Computed values

Q: What does DFT-PBEsol give for Mg2NiSi (P63/mmc)?
A: The incompressibility is 84 GPa.

Q: What does MACE-MPA-0+D3(BJ) (machine-learned potential) give for Al4GeAs2Se (I-42m, tetragonal)?
A: The incompressibility is 81 GPa.

Q: What does PET-MAD-S 1.6+D3(BJ) (machine-learned potential) give for PbMg2GeP2As2 (C2, monoclinic)?
A: The incompressibility is 57 GPa.

Q: What does MACE-MPA-0 (machine-learned potential) give for Ga3BN2P2 (P-4m2)?
A: The incompressibility is 93 GPa.

Q: What does DFT-PBEsol give for Mg2TeSe (P4/nmm) (2 + 2 superlattice)?
A: The incompressibility is 55 GPa.

Task: estimate the PET-OMat-S (machine-learned potential) result for GaAgCaSe2S (P1, triclinic).
Answer: incompressibility 45 GPa

Task: estimate the DFT-PBEsol result for TlHBr2 (I4/mcm, tetragonal).
Answer: incompressibility 18 GPa

Q: What does DFT-HSE06 give for Cu2LiAu (P4/mmm, tetragonal)?
A: The incompressibility is 94 GPa.

Q: What does DFT-PBEsol give for Ni4AlCa (F-43m, cubic)?
A: The incompressibility is 140 GPa.

Task: estimate the PBEsol+U+D3(BJ)-ATM result for ZrZn6O8 (Fm-3m, cubic).
Answer: incompressibility 157 GPa

Q: What does PET-OMAD-S (machine-learned potential) give for CaMgSe2 (R-3m)?
A: The incompressibility is 53 GPa.

Task: estimate the PET-OMat-S+D3(BJ) (machine-learned potential) result for Cu2CdSiSe4 (I-42m).
Answer: incompressibility 68 GPa

Q: What does GFN1-xTB (tight binding) give for Ga2Al3As5 (R3m)?
A: The incompressibility is 62 GPa.

Q: What does DFT-PBEsol give for GaPdNb (P-6m2, hexagonal)?
A: The incompressibility is 184 GPa.

Task: estimate the DFT-PBEsol result for SnHf2Pb3O9 (P3m1, trigonal).
Answer: incompressibility 139 GPa

Task: estimate the SG4 result for NiPtIr2 (Pmmm, orthorhombic).
Answer: incompressibility 327 GPa